wurtzite aluminium nitride [P6₃mc, hexagonal], substitutional beryllium on the aluminum site neighboring substitutional titanium on the aluminum site, charge 0, atom: Be with 4 N at 1.80 to 1.93 Å, part of the defect; HSE06 ΔSCF on r2SCAN geometries (remark: such values missed their lab check, which had only other elements); Be 1s XPS chemical shift vs. Be on the Al site (q = -1) 0.69 eV
beta-gallium sesquioxide [C2/m, monoclinic], substitutional beryllium on the gallium site neighboring substitutional sulfur on the oxygen site, charge +1, on the Ga site with 4 O at 1.84 to 1.87 Å and the O site with 3 Ga at 1.84 to 1.94 Å, atom: Be with 3 O at 1.60 to 1.65 Å and 1 S at 2.14 Å, part of the defect; PBEsol ΔSCF on r2SCAN geometries (remark: such values missed their lab check, which had only other elements); Be 1s XPS chemical shift vs. Be on the Ga site (q = -1) 0.45 eV
cubic indium monophosphide [F-43m, cubic], substitutional beryllium on the indium site neighboring phosphorus on the indium site, charge -1, atom: Be with 4 P at 2.22 Å, part of the defect; r2SCAN ΔSCF (remark: such values missed their lab check, which had only other elements; one k-point can split like atoms by about 0.3 eV); Be 1s XPS chemical shift vs. Be on the In site (q = -1) -0.20 eV
h-boron nitride [P6₃/mmc, hexagonal], substitutional beryllium on the boron site neighboring a vacant nitrogen site, at the measured lattice, charge -2, atom: Be with 2 N at 1.60 Å and 2 B at 2.10 Å, part of the defect; PBEsol ΔSCF on r2SCAN geometries (remark: such values missed their lab check, which had only other elements); Be 1s XPS chemical shift vs. Be on the B site (q = -1) 0.17 eV
4H-SiC [P63mc], Be on Si's site next to interstitial O, 4H polytype, charge -2, on the Si site with 4 C at 1.89 to 1.90 Å, atom: Be with 1 O at 1.53 Å and 3 C at 1.86 to 1.87 Å, part of the defect; PBEsol ΔSCF on r2SCAN geometries (remark: such values missed their lab check, which had only other elements); Be 1s XPS chemical shift vs. Be on the Si site (q = -2) -0.05 eV